Calculations on Ru(OH)* → RuO* + H* on Ru(101̄5) with RPBE//rev-vdW-DF2 yield an activation energy from the adsorbed reactant of 0.88 eV.

With r2SCAN+rVV10//rev-vdW-DF2, we obtain for splitting of Mo(C₂H₅)F₃* into co-products MoF₃* and C₂H₅* on the (110) face of molybdenum (remark: the same calculation in rev-vdW-DF2 missed its lab check) an activation energy from the adsorbed reactant of 0.59 eV.

Calculations on the reaction IrF* → Ir* + F* on Ir(111) precovered with 7.8 O per nm² (1.03 nm² cell) with rev-vdW-DF2 (remark: this method missed its lab check on clean surfaces' barriers; the barrier may be too high, as the path starts above the reactants' lowest state) yield an activation energy from the adsorbed reactant of 0.93 eV, an E_TS − E(separately adsorbed products) of 0.77 eV and a transition-state energy relative to that on the clean surface, both referenced to the gas phase of 0.55 eV.

Calculations on the reaction EtCpH* → (EtCp)* + H* on Rh(211) (EtCpH: 1-ethylcyclopentadiene) with optB88-vdW//rev-vdW-DF2 (remark: the same calculation in rev-vdW-DF2 missed its lab check) yield an activation energy from the adsorbed reactant of 0.65 eV and a saddle-point energy with respect to the gaseous reactant of -2.28 eV.